Calculated properties

At the r2SCAN level, the (N(S) + C(S)) complex in 2H-MoS2 shows a binding energy for C(S)^× + N(S)′ -> (C(S)-N(S))′ (isolated defects minus complex) of 0.60 eV. According to HSE06, the (Ca(Zr) + Al(Zr)) complex in m-O2Zr (remark: the host may rearrange around Al_Zr–Ca_Zr(-1); the host may rearrange around Ca_Zr(0)) has a binding energy for Al(Zr)′ + Ca(Zr)^× -> (Al(Zr)-Ca(Zr))′ (isolated defects minus complex) of 1.31 eV. At the PBE0 level, the (Li(Ga) + Li(Ga)) complex in monoclinic Ga2O3 (remark: the host may rearrange around Li_Ga–Li_Ga(+1)) shows a binding energy for Li(Ga)^× + Li(Ga)^• -> (Li(Ga)-Li(Ga))^• (isolated defects minus complex) of 2.02 eV. At the r2SCAN level, N on C's site next to P on C's site in C (Fd-3m) shows a binding energy for N(C)^• + P(C)^• -> (N(C)-P(C))^•• (isolated defects minus complex) of -0.71 eV, a binding energy for N(C)^× + P(C)^• -> (N(C)-P(C))^• (isolated defects minus complex) of 0.64 eV and a binding energy for N(C)′ + P(C)^• -> (N(C)-P(C))^× (isolated defects minus complex) of 2.13 eV. At the r2SCAN level, the (v(O) + N(O)) complex in A-La2O3 (remark: N_O–v_O(+6) has rearranged away from the named sites; N_O–v_O(+6) may not be converged; N_O(+4) may not be converged; a level of N_O–v_O may be missing) shows a binding energy for N(O)^•••• + v(O)^•• -> (N(O)-v(O))^•••••• (isolated defects minus complex) of -0.57 eV. At the HSE06 level, the (Si(Hf) + Al(Si)) complex in hafnon (HfO4Si) (remark: Al_Si–Si_Hf(+1) can rearrange into a lower defect; Al_Si–Si_Hf can rearrange into a lower defect; the host may rearrange around Al_Si–Si_Hf(+1)) shows a binding energy for Al(Si)^× + Si(Hf)^• -> (Al(Si)-Si(Hf))^• (isolated defects minus complex) of 0.95 eV. At the HSE06 level, the (La(Hf) + Al(Hf)) complex in m-HfO2 (remark: the host may rearrange around Al_Hf–La_Hf(0)) shows a binding energy for neutral pair from neutral constituents (isolated defects minus complex) of 2.10 eV. According to PBE0, C on Al's site next to Y on Al's site in α-Al2O3 (R-3c) (remark: C_Al–Y_Al(-3) can rearrange into a lower defect; C_Al–Y_Al(-3) is lower with its parts further apart; C_Al–Y_Al(-3) has rearranged away from the named sites; the host may rearrange around C_Al(-3)) has a binding energy for C(Al)′′′ + Y(Al)^× -> (C(Al)-Y(Al))′′′ (isolated defects minus complex) of 0.70 eV. At the r2SCAN level, the (N(C) + Mg(Si)) complex in 4H-CSi shows a binding energy for Mg(Si)^× + N(C)^• -> (Mg(Si)-N(C))^• (isolated defects minus complex) of 1.16 eV, a binding energy for Mg(Si)′ + N(C)^• -> (Mg(Si)-N(C))^× (isolated defects minus complex) of 1.56 eV and a binding energy for Mg(Si)′′ + N(C)^• -> (Mg(Si)-N(C))′ (isolated defects minus complex) of 2.02 eV. At the PBE0 level, the (B(Si) + B(Si)) complex in β-N4Si3 shows a binding energy for B(Si)′ + B(Si)^× -> (B(Si)-B(Si))′ (isolated defects minus complex) of 0.36 eV and a binding energy for B(Si)′ + B(Si)′ -> (B(Si)-B(Si))′′ (isolated defects minus complex) of -0.75 eV. At the HSE06 level, the (H(i) + B(Si)) complex in zinc-blende GeSi (ordered alloy phase) (remark: B_Si–H_i(0) can rearrange into a lower defect; B_Si(-1) can rearrange into a lower defect) shows a binding energy for Fermi energy at the valence band edge (isolated defects minus complex) of 0.90 eV, a binding energy for Fermi energy at mid-gap (isolated defects minus complex) of 0.79 eV, a binding energy for Fermi energy at the conduction band edge (isolated defects minus complex) of -0.30 eV and a binding energy for neutral pair from neutral constituents (isolated defects minus complex) of 1.70 eV. At the HSE06 level, the (v(Sn) + Nb(Sn)) complex in rutile O2Sn (remark: Nb_Sn–v_Sn(+1) can rearrange into a lower defect; the host may rearrange around Nb_Sn–v_Sn(+1); Nb_Sn–v_Sn can rearrange into a lower defect; v_Sn(0) can rearrange into a lower defect; the host may rearrange around v_Sn(0); v_Sn can rearrange into a lower defect) shows a binding energy for Nb(Sn)^• + v(Sn)^× -> (Nb(Sn)-v(Sn))^• (isolated defects minus complex) of 1.65 eV. According to HSE06, the (O(N) + Mg(Ga)) complex in hexagonal GaN has a binding energy for Fermi energy at the valence band edge (isolated defects minus complex) of 0.85 eV, a binding energy for Fermi energy at mid-gap (isolated defects minus complex) of 0.98 eV, a binding energy for Fermi energy at the conduction band edge (isolated defects minus complex) of 0.98 eV and a binding energy for neutral pair from neutral constituents (isolated defects minus complex) of 4.04 eV. At the HSE06 level, the (Sn(In) + C(O)) complex in bixbyite In2O3 (Ia-3) (remark: C_O–Sn_In(+7) has rearranged away from the named sites; C_O–Sn_In(+7) may not be converged; C_O(+6) may not be converged) shows a binding energy for Fermi level at the host's own trapped hole's level (isolated defects minus complex) of -2.36 eV. At the HSE06 level, the (Y(Ti) + N(O)) complex in anatase O2Ti (I4_1/amd) (remark: N_O–Y_Ti(+6) may not be converged; the host may rearrange around N_O–Y_Ti(+6); the host may rearrange around N_O(+7); N_O(+7) may not be converged; the host may rearrange around Y_Ti(+1)) shows a binding energy for Fermi level at the host's own trapped hole's level (isolated defects minus complex) of -0.88 eV. At the PBE0 level, Al on Zr's site next to Si on Hf's site in HfZrO4 (Pc) (an ordered alloy) (remark: the host may rearrange around Al_Zr–Si_Hf(+1)) shows a binding energy for Al(Zr)^× + Si(Hf)^• -> (Al(Zr)-Si(Hf))^• (isolated defects minus complex) of 0.52 eV.